Calculated properties

[PET-OMAD-S (machine-learned potential)] SnSiGe2 in P3m1, P3m1 order with 33% unlike pairs: volume = 24.7 Å³ per atom
[DFT-LDA] ordered InSe0.25S0.75 in P1 (remark: doubtful: it includes the strain energy of another functional's geometry): formation energy = -0.56 eV per atom